First-principles data

Task: estimate the PBEsol result for a neutral Al interstitial in Al4NAs3 in C2 (48-atom cell).
Answer: density of states within about 0.4 eV of the Fermi energy 0.092 states/eV per atom

Task: estimate the MGGAC result for a Va_Al^{×} center in rhombohedral V3Mn2Al2 intermetallic in #166 (28-atom cell) (remark: doubtful).
Answer: density of states within about 0.4 eV of the Fermi energy 0.586 states/eV per atom and highest spin moment of any atom 3.314 Bohr magnetons

Task: estimate the rVV10 result for a 2D sheet of dehydroxylated pyrophyllite (Al2Si4O11) in #2 (1 layer).
Answer: E_vac − E_CBM 2.92 eV

Q: What does TM give for the (010) surface of La2PtSi2 in C2/m (8.6 Å film)?
A: The WF is 3.33 eV.

Task: estimate the HISS result for a (100)-oriented surface of tetragonal SrAu4ZnIn intermetallic in #119 (10.6 Å film).
Answer: calculated electronic band gap 0.00 eV

Q: What does HSE06 give for a (111) slab of YbSn3 intermetallic (about 11 Å thick, with Pb for the outermost Sn) (remark: 4f levels left out)?
A: The calculated electronic band gap is 0.00 eV.

Q: What does r2SCAN give for tetragonal PtAu2Cu4 intermetallic in #139?
A: The density of states within about 0.4 eV of the Fermi energy is 0.312 states/eV per atom.

Q: What does r2SCAN give for a Pb_In center (site 3 of 4) in monoclinic Al3In4P3As4 in #8 (1 in 12)?
A: The lattice constant a is 7.165 Å, the lattice parameter b is 4.137 Å, the c is 23.87 Å, the mean dopant-site bond length (CN = 4) is 2.719 Å and the change in average atomic volume is 1.174 %.

Q: What does SG4 give for Fe substituting for V (site 4 of 5) in V12AuSi3 in Pmmm (1 in 24)?
A: The density of states within about 0.4 eV of the Fermi energy is 1.137 states/eV per atom.

Q: What does PBEsol give for a Cu_Zn center (site 2 of 2) in orthorhombic ordered Cd0.125Hg0.5Zn0.375Te in #35 (1 in 6)?
A: The calculated energy of the lowest unoccupied state relative to the highest occupied state is 0.000 eV.

Q: What does rev-vdW-DF2 give for Mg2Pt3Si in R-3m?
A: The density of states within about 0.4 eV of the Fermi energy is 0.260 states/eV per atom.

Q: What does r2SCAN give for the (110) surface of PtSi in I4/mcm (11.6 Å film)?
A: The WF is 4.30 eV.
In the lab, PtSi (Pnma) shows a work function of 5.4 eV (approximate mid-value of reported values).

Task: estimate the r2SCAN result for the (010) surface of Pd3AgTe in P21/m (9.4 Å film).
Answer: surface energy σ 0.79 J m-2

Q: What does r²SCAN+D3(BJ) give for monoclinic ordered Bi2S0.5TeSe1.5 in #8?
A: The CBM effective mass is 0.16 m0.

Task: estimate the HSE06 result for a (10-10)-oriented surface of hexagonal calcium antimonide CaSb in #194 (4.1 Å film).
Answer: calculated electronic band gap 0.00 eV

Q: What does r2SCAN give for spinel tin(IV) nitride in #227?
A: The average volume per atom is 13.2 Å³ per atom.

Task: estimate the PBEsol result for a (11-20)-oriented surface of trigonal RuPbTeO6 in #149 (5.3 Å film) (remark: doubtful).
Answer: highest spin moment of any atom 0.000 Bohr magnetons

Task: estimate the PBEsol+DMFT result for cubic CrAl7 intermetallic in #225.
Answer: largest long-lived d-shell local moment in the paramagnetic state 3.047 Bohr magnetons and max. instantaneous d moment 3.400 Bohr magnetons

Q: What does vdW-DF2 give for a (100)-oriented surface of tetragonal thallium indium fluoride TlInF3 in #139 (4.3 Å film) (remark: doubtful: it includes the strain energy of another functional's geometry)?
A: The surface energy σ is 0.38 J m-2.

Task: estimate the optB88-vdW result for an Ag_Pd center in tetragonal HfPdCu intermetallic in #129 (1 in 8) (remark: doubtful: it includes the strain energy of another functional's geometry).
Answer: substitution energy 1.42 eV

Q: What does HSE06 give for a P_C center in rhombohedral Y2CS in #166 (1 in 7) (remark: doubtful: it includes the strain energy of another functional's geometry)?
A: The substitution energy is -2.36 eV.

Task: estimate the r²SCAN+rVV10 result for a N_O center in rhombohedral titanium vanadium oxide TiVO3 in #148 (1 in 24) (remark: doubtful: the moment doesn't fit the electron count, so bands are partly filled on this k-mesh).
Answer: calculated widest band gap in the vicinity of the Fermi level 0.448 eV and calculated energy of the lowest unoccupied state relative to the highest occupied state 0.000 eV

Task: estimate the vdW-DF2 result for the (10-10) surface of LuPtSn in P-62m (6.4 Å film).
Answer: WF 3.95 eV

Q: What does r2SCAN give for tetragonal GaAg2BS4 in #82?
A: The ΔE_f is -0.50 eV/atom.